Computed values

K3NaCu2P2 (Pm) by r2SCAN → formation energy from the elements -0.43 eV per atom
Y3As2Se (Immm, No. 71) by r2SCAN → formation energy from the elements -1.95 eV per atom
Al8In (I4/mmm, No. 139) by r2SCAN → formation energy from the elements 0.09 eV per atom
NiTiGe2 (P4/nmm, No. 129) by r2SCAN → formation energy from the elements -0.44 eV per atom
CrGdF6 (R-3, No. 148) by r2SCAN+U → formation energy from the elements -3.68 eV per atom
La2CuInSe5 (Pnma) by r2SCAN → formation energy from the elements -1.55 eV per atom
PdNiNb (Pmmn, No. 59) by r2SCAN → formation energy from the elements -0.31 eV per atom
beta-VAgO3 (C2/m, No. 12) by r2SCAN → formation energy from the elements -1.83 eV per atom
ZrHfEuRaO6 (F-43m, No. 216) by r2SCAN → formation energy from the elements -3.52 eV per atom
Co4Fe2Ge2C (I4/mmm, No. 139) by r2SCAN → formation energy from the elements 0.03 eV per atom
TiAgS2 (R-3m, No. 166) by r2SCAN → formation energy from the elements -1.06 eV per atom
CePr3N4 (Cmmm) by r2SCAN → formation energy from the elements -1.56 eV per atom
Sr3Ag2In9 (Immm) by r2SCAN → formation energy from the elements -0.43 eV per atom
VCoPd (C2/m) by r2SCAN → formation energy from the elements -0.16 eV per atom
C11H14Cl2N2Sn (P-1, No. 2) by r2SCAN+rVV10 → formation energy from the elements -0.18 eV per atom
FeNbN (P4/nmm) by r2SCAN → formation energy from the elements -0.82 eV per atom
SrPbCN2Cl2 (Cm, No. 8) by r2SCAN → formation energy from the elements -1.22 eV per atom
LaPd6Sn4 (P-6m2) by r2SCAN → formation energy from the elements -0.67 eV per atom
Al2Zn5Ti4 (P2/m, No. 10) by r2SCAN → formation energy from the elements -0.24 eV per atom
Al5Pd4Ir (P4/mmm, No. 123) by r2SCAN → formation energy from the elements -0.91 eV per atom
In5PdY (P4/mmm, No. 123) by r2SCAN → formation energy from the elements -0.51 eV per atom
CrSc2B6 (Pbam, No. 55) by r2SCAN → formation energy from the elements -0.79 eV per atom
PuI4 (P-1) by r2SCAN+rVV10 → formation energy from the elements -1.06 eV per atom
V3Co2Ga2 (R-3m) by r2SCAN → formation energy from the elements -0.21 eV per atom
Pt6PdCo5 (Cmmm, No. 65) by r2SCAN → formation energy from the elements -0.13 eV per atom
C4H10SeSn (P21/c, No. 14) by r2SCAN+rVV10 → formation energy from the elements -0.02 eV per atom
InHgLiF6 (P42nm, No. 102) by r2SCAN → formation energy from the elements -2.47 eV per atom
MgHf2Au6 (C2/m) by r2SCAN → formation energy from the elements -0.57 eV per atom
Ca6Sr5 (Immm, No. 71) by r2SCAN → formation energy from the elements 0.09 eV per atom
C22H18Cl2N2Pd (P-1, No. 2) by r2SCAN+rVV10 → formation energy from the elements -0.05 eV per atom
Sn2FeNb6 (P-62m, No. 189) by r2SCAN → formation energy from the elements -0.07 eV per atom
Ca4MnO5 (I4/m) by r2SCAN+U → formation energy from the elements -3.01 eV per atom